Computed values

| formula | system | functional | remark | threshold H ion energy for any lasting displacement damage [eV] | threshold He ion energy for any lasting displacement damage [eV] | threshold B ion energy for any lasting displacement damage [eV] | threshold F ion energy for any lasting displacement damage [eV] | threshold Ar ion energy for any lasting displacement damage [eV] | threshold As ion energy for any lasting displacement damage [eV] |
|---|---|---|---|---|---|---|---|---|---|
| HfO2 | lattice Hf atom given an initial recoil energy, P2₁/c baddeleyite, a < b < c, β = 99°, CN = 7 (O), 192-atom box at 0 K, primary knock-on aimed ~3° off the line of a bond, away from its partner atom, 16° from any bond direction, 68° from c, straight-line track 0.6 Å from the O atom lying 2.1 Å ahead | r2SCAN molecular dynamics | this method missed its lab check in oxides; from the kinematics of one head-on collision with a free atom | 2640 | 688 | 274 | 170 | 98.7 | 70.8 |